First-principles data

2H-LiNbSe2 (P63/mmc) was studied in a symmetry test for polarity (on r2SCAN+rVV10's structure), where its ideal switching field equals 0.0 MV/cm. Within DFT-r2SCAN, Yb3HgPbH2 (I4mm) is found to have a magnetic moment of 0.0 μB/atom. Ag5AsS4Cl2 (Amm2) was studied in r2SCAN+rVV10, where its volume equals 22 Å³/atom. Mg3TeO6 (#146) was studied in r2SCAN, with polar phonons by Feynman's polaron, where its mass of the electrons' large polaron equals 0.664 mₑ. RhAs2 (P21/c) was studied in r2SCAN, of the electrons alone, at long wavelengths, where its refractive index equals 4.986 and its birefringence equals 0.412. KNaTeS2 (#36) was studied in r2SCAN+rVV10, where its density equals 3.24 g/cm³ and its cohesive energy equals 3.02 eV/atom. FeCo2P6 (#58) was studied in DFT-r2SCAN, where its static dielectric constant equals 32. LiAlS2 (#166) was studied in time-dependent LDA, where its main peak of electron energy loss by TDDFT equals 19.2 eV. Within DFT-r2SCAN, Ca2Pt2Cd (#71) is found to have a density of 8.69 g/cm³, an energy above competing phases of -25 meV/atom, a cohesive energy of 4.21 eV/atom and a states at Fermi level of 0.41 per eV per atom. CaY3Te4 (#221) was studied in DFT-r2SCAN, where its volume equals 30 Å³/atom. Within DFT-r2SCAN, Ni2AlSi3 (#224) is found to have a magnetic moment of 0.0 μB/atom. Within DFT-r2SCAN, LuTa2B6 (#191) is found to have a magnetic moment of 0.0 μB/atom.